First-principles data

| Crystal | Space group | System | Method | Remark | Result | experimental value |
|---|---|---|---|---|---|---|
| Be2BPN4 | Pmn21 | - | r2SCAN+rVV10 | - | ΔHf -1.22 eV/atom | - |
| AlWO4F | C2/c | - | derived from the study of a defect (r2SCAN, against HSE06's band edges), and from the study of self-trapping (r2SCAN, with the carrier's self-interaction removed) | - | energy change on substituting a proton for a hole -1.87 eV | - |
| Na2Se2 | P63/mmc | - | r2SCAN+rVV10 | - | net magnetization 0.00 μB/atom | - |
| Ni5Pd | Cmmm | - | r2SCAN meta-GGA | - | net magnetization 0.69 μB/atom | - |
| Hf3WC4 | Pm-3m | - | r2SCAN meta-GGA | - | net magnetization 0.00 μB/atom | - |
| VO2F | P2/c | - | r2SCAN+rVV10 | - | ΔHf -2.64 eV/atom | - |
| InHf3S6 | C2/m | (001)-oriented surface | r2SCAN+rVV10 | - | γ_surf 0.18 J m⁻² | - |
| Rb8FeSb7S16 | C2 | - | r2SCAN+rVV10 | the magnetic order is undecided | max. atomic moment 3.61 Bohr magnetons; net magnetization 0.06 T; energetic preference for ferromagnetism over the lowest-lying alternative ordering 0.0 meV per magnetic atom | - |
| cubic CuFe2O4 | Fd-3m | - | r2SCAN meta-GGA | the magnetic order is undecided | max. atomic moment 3.83 Bohr magnetons; net magnetization 0.16 T; energetic preference for ferromagnetism over the lowest-lying alternative ordering -31 meV per magnetic atom | saturation magnetisation 0.17 T (spinel, 293 K) |
| Mn3Bi | Pmmn | - | r2SCAN meta-GGA | - | ΔHf 0.06 eV/atom | - |
| LaCu3SeS2 | Pnma | interstitial H | the study of a defect (r2SCAN, against HSE06's band edges) | - | defect formation energy E_f (EF at midgap, most favorable chemical potentials) 1.61 eV | - |
| KScTe2 | R-3m | - | the study of doping limits (r2SCAN, against HSE06's band edges) | - | EF − EV at the p-type doping limit -0.65 eV; n-type doping limit below the conduction band minimum -0.65 eV | - |
| ordered Hf0.5Zr0.5O2 | P-1 | (110)-oriented surface | r2SCAN meta-GGA | - | γ_surf 1.51 J m⁻² | - |
| Pd10AgAu5In2Sn2 | C2/m | (001)-oriented surface, slab: large | r2SCAN meta-GGA | - | E_ads(O) from r2SCAN 2.50 eV; OOH adsorption energy (r2SCAN) 4.34 eV; difference in adsorption energy (O minus OOH) at the r2SCAN level -1.83 eV | - |
| TaW2Co2NiB3 | Amm2 | (140) surface | r2SCAN meta-GGA | - | workfunction 4.66 eV | - |
| Mg17Ga12 | I-43m | (411)-oriented surface | r2SCAN meta-GGA | - | γ_surf 0.70 J m⁻² | - |